DFT results

With rev-vdW-DF2 on r2SCAN+rVV10 geometries, we obtain for the reaction As-As + HF → As-F + H-As of one molecule with one As-As bond in amorphous-phase As₂Se₃ (representative 2.51 Å As–As bond, attacked As with 2 Se + 1 As neighbours, leaving As with 2 Se + 1 As at 94° and 101° to the bond) (remark: not checked against measurements; a learned potential made the glass) a reactant complex energy with respect to the isolated molecule and the empty glass of -0.22 eV.
Calculations on the reaction Zn-O + H2O → Zn-OH + H-O of one molecule with one Zn-O bond in amorphous-phase ZnSnO₃ (Zn–O scission at a site chosen as representative, 2.06 Å bond, target Zn bound to 4 O, leaving-group O shared by 3 Zn and 1 Sn at 86°, 109° and 118° to the cleaved bond) with r2SCAN on r2SCAN+rVV10 geometries (remark: not checked against measurements; a learned potential made the glass; other bonds change too; the search is unsure in glasses with a metal) yield a reactant complex energy with respect to the isolated molecule and the empty glass of 0.95 eV.
With PBE0-D3(BJ) on r2SCAN+rVV10 geometries, we obtain for the reaction Si-H + HBr → Si-Br + H2 of one molecule with one Si-H bond in a-Si:H with C_H = 10 at.% (simulation cell: H₁₂Si₁₀₈) (Si–H bond of 1.5 Å selected to give a low product energy, with 1 H and 3 Si around the attacked Si and 1 Si on the leaving H) (remark: not checked against measurements; a learned potential made the glass; some cells of the glass have a lower form) a reactant complex energy with respect to the isolated molecule and the empty glass of 0.09 eV.